According to r²SCAN+rVV10, a slab model of the antipolar orthorhombic Pbca Hf0.5Zr0.5O2 (100) surface (free-standing, 6 cation layers) (indices based on a 10.0 × 5.2 × 5.1 Å unit cell, layered Hf/Zr ordering, 4 adsorbed H2O per face, 27 Å² surface cell) (remark: not checked against measurements) has a spacing between cation layers 1 and 2 (counted from the surface, mean of both faces) of 2.307 Å, a spacing between cation layers 2 and 3 (counted from the surface, mean of both faces) of 2.697 Å and a spacing between cation layers 3 and 4 (counted from the surface, mean of both faces) of 2.314 Å.
At the r²SCAN+rVV10 level, a slab model of the orthorhombic Pca21 ZrO2 (001) surface (free-standing, 6 cation layers) (P ∥ c, Cl⁻(ads) on the P+ face and H⁺(ads) on the P− face, 1 of each per 27 Å² cell) (remark: not checked against measurements) shows a spacing between cation layers 1 and 2 (counted from the polarization's positive face) of 2.375 Å, a spacing between cation layers 2 and 3 (counted from the polarization's positive face) of 2.510 Å, a spacing between cation layers 3 and 4 (counted from the polarization's positive face) of 2.521 Å, a spacing between cation layers 4 and 5 (counted from the polarization's positive face) of 2.551 Å and a spacing between cation layers 5 and 6 (counted from the polarization's positive face) of 2.508 Å.